DFT results

- amorphous SiO2, one HCl molecule, at one cell's lowest site, centred 3.03 Å from the nearest atom of the undisturbed glass, closest contact H to O 1.90 Å: r2SCAN on r2SCAN+rVV10 geometries (remark: not checked against measurements; a learned potential made the glass) insertion energy (from the gas phase, negative when bound) -0.19 eV
- ScAl₃ in Pm3̄m, one C atom captured by the Al monovacancy, C coordinated by 3 Al and 2 Sc, vacancy formation energy included, C referenced to diamond and removed Al to elemental Al: RPBE on rescaled r2SCAN geometries (remark: not checked against measurements) solution energy E_sol excluding zero-point energy 2.21 eV